Simulation summary

Crystal & Space group & Method & States at the Fermi level [per eV per atom] \\
\hline
CaCu₂Au₁₀ & #69 & DFT (r2SCAN) & 0.27 \\
TiVFe & #63 & DFT (r2SCAN) & 0.59 \\
La3SbPO & P21/m & r2SCAN+rVV10 & 0.42 \\
Mn₂Si & #71 & DFT (r2SCAN) & 0.49 \\
Ca₃Pt₂Sn₇ & #65 & DFT (r2SCAN) & 0.43 \\
CaNi₂In₃ & #63 & DFT (r2SCAN) & 0.45 \\
La₂Mg₁₅In₂ & #166 & DFT (r2SCAN) & 0.30 \\
IrPt & #129 & DFT (r2SCAN) & 0.95 \\
K4TlPu3Se8 & R-3m & r2SCAN+rVV10 & 0.98 \\
PrMgPt & #189 & DFT (r2SCAN) & 0.79 \\
Ba₂Au₃Sn & #25 & DFT (r2SCAN) & 0.37 \\
Sr₃Pd₄Bi₂ & #12 & r2SCAN+rVV10 & 0.20 \\